Computed values

the Zr-Mo compound Zr4Mo in I4/m was studied in WC, where its D(E) averaged from about 0.2 eV below to about 0.2 eV above E_F equals 1.269 states/eV per atom.
the Sc-Co-Zr compound ScCo2Zr in Fm-3m was studied in HSE06, where its D(E) averaged from about 0.2 eV below to about 0.2 eV above E_F equals 0.368 states/eV per atom, its spin polarization near the Fermi level equals 37.41 % and its highest spin moment of any atom equals 1.566 μB.
Within HSE06, ScZrTi2As2 (scandium zirconium titanium arsenide) in I4mm is found to have a D(E) averaged from about 0.2 eV below to about 0.2 eV above E_F of 0.494 states/eV per atom, a shear modulus (VRH average) of 83.07 GPa, an E_Hill of 206.4 GPa, an elastic modulus C11 of 205.1 GPa, an elastic modulus C12 of 115.9 GPa and an elastic modulus C13 of 73.85 GPa.
Y2GeC in R-3m (at the lattice parameters of Y2SnC) was studied in optB86b-vdW, where its D(E) averaged from about 0.2 eV below to about 0.2 eV above E_F equals 0.304 states/eV per atom and its average Fermi velocity equals 5.760 10⁵ m/s.
RhAgCu4 in P4/mmm was studied in HSE06, where its D(E) averaged from about 0.2 eV below to about 0.2 eV above E_F equals 0.423 states/eV per atom.
Hf4AsN2S in P-6m2 (at the lattice parameters of Hf4AuN2S) was studied in r²SCAN+SOC, where its D(E) averaged from about 0.2 eV below to about 0.2 eV above E_F equals 0.366 states/eV per atom.
Within PBEsol, NiPtGeSi in Pmm2 is found to have a D(E) averaged from about 0.2 eV below to about 0.2 eV above E_F of 0.246 states/eV per atom, an average Fermi velocity of 6.205 10⁵ m/s, a shear modulus (VRH average) of 58.96 GPa, an E_Hill of 158.7 GPa, a ν (Hill average) of 0.346 and a longitudinal acoustic velocity (polycrystalline average) of 4.822 km s⁻¹.
the Co-Sn compound CoSn2 in I4/mcm (+2.4% [100] uniaxial strain) was studied in LDA, where its D(E) averaged from about 0.2 eV below to about 0.2 eV above E_F equals 0.472 states/eV per atom, its energy difference ΔE with respect to the unstrained lattice equals 6.063 meV atom⁻¹ and its uniaxial tensile stress (negative in compression) equals 4.639 GPa.
Within LDA, Ti2Se in P63/mmc is found to have a D(E) averaged from about 0.2 eV below to about 0.2 eV above E_F of 0.606 states/eV per atom.
Within LDA+U+SOC, MgIn3O (magnesium indium oxide) in Pm-3m (at the lattice parameters of MgY3O) is found to have a D(E) averaged from about 0.2 eV below to about 0.2 eV above E_F of 0.435 states/eV per atom.
Within optB86b-vdW, Pd3HfSe5 (palladium hafnium selenide) in R3 is found to have a D(E) averaged from about 0.2 eV below to about 0.2 eV above E_F of 0.268 states/eV per atom.
the Ca-La-Pt-Cu compound CaLaPtCu in P3m1 was studied in HSE06, where its D(E) averaged from about 0.2 eV below to about 0.2 eV above E_F equals 0.426 states/eV per atom and its average Fermi velocity equals 4.566 10⁵ m/s.
Within LDA (VWN), SnGe3C2 in P3m1 is found to have a D(E) averaged from about 0.2 eV below to about 0.2 eV above E_F of 0.125 states/eV per atom.
Within BEEF-vdW, the Au-Ag-Ga compound Au2AgGa in R-3m is found to have a D(E) averaged from about 0.2 eV below to about 0.2 eV above E_F of 0.334 states/eV per atom and an average Fermi velocity of 9.718 10⁵ m/s.
Within PBEsol, LaNi2As2 in I4/mmm is found to have a D(E) averaged from about 0.2 eV below to about 0.2 eV above E_F of 0.425 states/eV per atom.
Within vdW-DF-cx, the Rh-Cu-Ga compound Rh2CuGa in Fm-3m is found to have a D(E) averaged from about 0.2 eV below to about 0.2 eV above E_F of 1.013 states/eV per atom and an average Fermi velocity of 3.458 10⁵ m/s.
Sr2NiCuAs2 in P-6m2 was studied in GAM, where its D(E) averaged from about 0.2 eV below to about 0.2 eV above E_F equals 0.560 states/eV per atom.
Within r2SCAN, Ti3VSi2Ge2 in Pm (at the lattice parameters of ZrTi3Si2Ge2) is found to have a D(E) averaged from about 0.2 eV below to about 0.2 eV above E_F of 0.628 states/eV per atom.
Within PBEsol, Zr4AsC2S in P-6m2 is found to have a D(E) averaged from about 0.2 eV below to about 0.2 eV above E_F of 0.406 states/eV per atom, a shear modulus (VRH average) of 110.8 GPa, an E_Hill of 274.9 GPa, an elastic modulus C11 of 286.4 GPa, an elastic modulus C12 of 101.3 GPa and an elastic modulus C13 of 126.1 GPa.
Within r²SCAN-L, the Mg-Hf-Rh-Ga compound MgHfRhGa in F-43m is found to have a D(E) averaged from about 0.2 eV below to about 0.2 eV above E_F of 0.504 states/eV per atom and an average Fermi velocity of 4.781 10⁵ m/s.
the Nb-Ir-Co compound NbIrCo2 in P4/mmm was studied in r2SCAN, where its D(E) averaged from about 0.2 eV below to about 0.2 eV above E_F equals 0.637 states/eV per atom, its average Fermi velocity equals 3.615 10⁵ m/s, its direction-averaged Drude plasma frequency equals 4.651 eV, its Drude plasma frequency for light polarized in the basal plane equals 4.484 eV, its bare c-axis plasma frequency ω_p,c equals 4.966 eV and its (ρλ)_avg over directions equals 10.96 10⁻¹⁶ Ω m².
Within r²SCAN-L, Ta2SiP in P4mm is found to have a D(E) averaged from about 0.2 eV below to about 0.2 eV above E_F of 0.477 states/eV per atom and an average Fermi velocity of 4.381 10⁵ m/s.
Al4N2PAs in I-42m was studied in r²SCAN+D3(BJ), where its D(E) averaged from about 0.2 eV below to about 0.2 eV above E_F equals 0.122 states/eV per atom.
Ni2GeSb in P-6m2 was studied in r²SCAN+rVV10 (remark: doubtful), where its D(E) averaged from about 0.2 eV below to about 0.2 eV above E_F equals 0.476 states/eV per atom.